DFT results

## gaseous ScHEt2⁻, doublet, rearranged, anion of: diethylhydridoscandium
ωB97X-D3(BJ) results
Hirshfeld charge on the Sc atom: 0.06 e
Hirshfeld spin population on the Sc atom: 0.92

## gaseous ScCl2(NCO)⁻, doublet, anion of: dichloro(isocyanato)scandium
ωB97X-D3(BJ) results
Hirshfeld charge on the Sc atom: 0.30 e
Hirshfeld charge on each Cl atom: -0.39 e
Hirshfeld charge on the isocyanato ligand: -0.51 e
Hirshfeld spin population on the Sc atom: 0.94
Hirshfeld spin population on each Cl atom: 0.02
Hirshfeld spin population on the isocyanato ligand: 0.02

## gaseous Sc(SH)2⁻, singlet, anion of: bis(sulfanyl)scandium
ωB97X-D3(BJ) results
Hirshfeld charge on the Sc atom: -0.15 e
Hirshfeld charge on each sulfanyl ligand: -0.42 e

## gaseous ScCl3(SMe2), name: trichloro(dimethyl sulfide)scandium
ωB97X-D3(BJ) results
Hirshfeld charge on the Sc atom: 0.45 e
Hirshfeld charge on each Cl atom: -0.27 e
Hirshfeld charge on the dimethyl sulfide ligand: 0.35 e